DFT results

cubic indium phosphide (space group No. 216), hydrogen at an interstitial site (H_i), charge 0, spin 1/2, about C3v symmetry, nucleus: In with 3 P at 2.58 Å, with the most spin
functional: r2SCAN on HSE06 geometries
remark: this charge is never the stable one
net spin within the atom's Voronoi cell: 0.347 electrons

tetragonal rutile SnO2, rhenium replacing tin, charge +2, spin 1/2, about D2h symmetry, nucleus: Re with 6 O at 1.89 to 1.94 Å, part of the defect and with the most spin
functional: PBEsol on HSE06 geometries
net spin within the atom's Voronoi cell: 0.662 electrons

monoclinic zirconia, nitrogen–carbon defect pair (N_O–C_O), charge +2, spin 1/2, on the O site with 3 Zr at a mean 2.09 Å and the O site with 3 Zr at a mean 2.09 Å, about C1 symmetry, nucleus: Zr with 5 O at 2.06 to 2.18 Å, 1 N at 2.28 Å and 1 C at 2.29 Å, 2.29 Å from the atom with the most spin
functional: r2SCAN on HSE06 geometries
net spin within the atom's Voronoi cell: 0.174 electrons

zincite (zinc oxide), nitrogen–silver defect pair (N_O–Ag_Zn), charge +2, spin 1, about Cs symmetry, nucleus: Ag with 1 N at 2.13 Å and 2 O at 2.25 Å, part of the defect, 2.13 Å from the atom with the most spin
functional: DD-PBE0 on HSE06 geometries
net spin within the atom's Voronoi cell: 0.140 electrons

monoclinic HfO2 (space group P21/c), F on O's site next to In on Hf's site, charge +1, spin 1/2, on the O site with 3 Hf at a mean 2.08 Å, about C1 symmetry, nucleus: Hf with 7 O at 2.04 to 2.26 Å, 2.26 Å from the atom with the most spin
functional: HSE06
net spin within the atom's Voronoi cell: -0.011 electrons
p contribution to the site's PAW-sphere spin magnetisation: -0.001 electrons
d-orbital spin population in the atom's PAW sphere: -0.010 electrons

zircon-type hafnium silicate, scandium dopant on a hafnium site (Sc_Hf), charge 0, spin 1/2, about C1 symmetry, nucleus: Sc with 8 O at 2.08 to 2.71 Å, part of the defect, 2.71 Å from the atom with the most spin
functional: DD-PBE0 on HSE06 geometries
remark: a lower, rearranged state exists
net spin within the atom's Voronoi cell: -0.002 electrons

antiferrodistortive strontium titanate, rhenium dopant on a titanium site (Re_Ti), charge +1, spin 1, about C1 symmetry, nucleus: Re with 6 O at 1.91 to 2.00 Å, part of the defect and with the most spin
functional: PBEsol on HSE06 geometries
remark: some of the distortion may be the host's own
net spin within the atom's Voronoi cell: 0.987 electrons

diamond (carbon), palladium substitutional (Pd_C), charge +1, spin 1/2, about C3v symmetry, nucleus: C with 4 C at 1.52 to 1.55 Å, 2.25 Å from the atom with the most spin, mean of 3 alike
functional: r2SCAN on HSE06 geometries
net spin within the atom's Voronoi cell: 0.035 electrons